freestanding (001)-oriented ZrO2 thin film 8 cation layers thick, cut from the ferroelectric orthorhombic Pca2_1 phase, polarization along the c axis, (1×2) surface cell, 1 O²⁻ added to the positive side and 1 removed from the negative side per 53 Å² by r2SCAN+rVV10 (remark: not checked against measurements; the k-mesh can miss a band edge) → χ (bulk CBM, P⁺ surface) 3.03 eV
a free-standing (100) film of 2 cation layers cut from α-PbO2-type (Pbcn) SnO2, indexed on a 4.7 × 5.7 × 5.2 Å cell, bare by one-shot HSE06 on r2SCAN+rVV10 orbitals and geometries (remark: not checked against measurements; the k-mesh can miss a band edge) → mean electron affinity χ of the two faces, referenced to the bulk conduction band minimum 6.45 eV
free-standing θ-Al2O3(100) slab (C2/m) with 6 cation layers, 1 × (3 oxygen replaced by 2 nitrogen) on each side per 33 Å² cell, 2×1 in-plane supercell, Miller indices from a 11.8×2.9×5.6 Å cell by one-shot HSE06 on r2SCAN+rVV10 orbitals and geometries (remark: not checked against measurements; the k-mesh can miss a band edge) → mean electron affinity χ of the two faces, referenced to the bulk conduction band minimum 3.02 eV